Calculated properties

| formula | symmetry | system | theory | remark | total magnetic moment per atom [μB/atom] |
|---|---|---|---|---|---|
| tetragonal CuMnRbS2 | #119 | +1% (100) biaxial strain, out-of-plane dimension fixed | DFT-PBEsol | - | 0.0 |
| tetragonal Co3Fe2Ni3 | #115 | under +3% shear between [110] and [001] | DFT-PBEsol | - | 1.5 |
| MgMnO2 | R-3m | - | LDA+U | not the ground state | 1.2 |
| orthorhombic AgAu2Co | #25 | (001) biaxial strain, ε = +1.5% | DFT-PBE | - | 0.4 |
| tetragonal B2CoFe | #119 | - | DFT (LDA) | - | 0.4 |
| monoclinic FeNaO6Sn2 | #15 | (001) biaxial strain, ε = -1.6% | LAK | not the ground state | 0.5 |
| monoclinic NbO8TiV2 | #6 | - | DFT-r2SCAN | - | 0.3 |
| orthorhombic CrO4Ta | #31 | AFM stacking of FM (001) layers | DFT-r2SCAN | - | 0.0 |